compound & symmetry & case & method & remark & result \\
\hline
(110) tetragonal Cr2 N2 Ti1 W1 surface & P4mm & thickness t = 4.1 Å & r2SCAN & - & work function Φ 3.98 eV \\
trigonal F6 Nb1 Zn1 & P312 & neutral V$_\text{F}$ defect, 24-atom supercell & PBEsol & - & DOS within ~0.4 eV of E$_{F}$ 0.799 states/eV per atom \\
Ba2AgCuTe2F2 & P-4m2 & Sb substituting for Te, 1 in 8 & PBEsol & - & theoretical largest gap near E$_{F}$ 1.103 eV; theoretical HOMO-LUMO gap 0.000 eV \\
Cs2NaLi3As2 & Pm & neutral Na-on-As antisite (next to 4 Li and 2 Na), 32-atom cell & r2SCAN & - & mean radial shift ⟨Δr⟩ of the defect's first neighbours (negative if inward) 0.142 Å; maximum change in position of a host atom 0.668 Å \\
(110) cubic Cl6 Fe1 Fr2 Na1 surface & Fm$\bar{3}$m & thickness t = 14.6 Å & r2SCAN+rVV10 & - & largest local magnetic moment (spin contribution) 4.066 μB \\
La3Au2Si4 & C2/m & (001) surface, 8.3 Å film & HSE06 & - & theoretical band gap E$_{g}$ 0.00 eV \\
(001) cubic Co1 P1 Te1 surface & P2$_{1}$3 & thickness t = 5.8 Å & PBEsol & - & VBM depth below vacuum 4.67 eV \\
(100) tetragonal Al1 Cu2 Ni1 surface & I$\bar{4}$m2 & thickness t = 7.2 Å & MS-PBEl & doubtful: it includes the strain energy of another functional's geometry & surface formation energy 1.87 J/m^2 \\
Ir1 Mn2 & - & (010) film, slab thickness of about 7 Å & PBEsol & not the ground state; doubtful & unit cell dimension a 5.120 Å; lattice parameter b 7.828 Å; avg. NN distance r$_{NN}$ 2.449 Å; geometric thickness (center to center of the outermost atoms) 5.920 Å \\
monoclinic As1 B4 Bi1 P1 Sb1 & Pm & - & PBEsol & - & B$_{4}$PAsSb$_{2}$–B$_{4}$PAsBi$_{2}$ mixing energy (R3m endmembers as reference) 2.370 meV per atom \\
monoclinic Al2 Mo2 Nb3 V1 & C2 & - & PET-OMAD-S (machine-learned potential) & - & E$_{f}$ -0.19 eV atom⁻¹ \\
trigonal C2 N3 Nb3 Ta2 & P3m1 & Se$_\text{C}$ defect (next to 6 Ta), site fraction 1/8 & rev-vdW-DF2 & doubtful: it includes the strain energy of another functional's geometry & ΔE$_{sub}$ 2.08 eV \\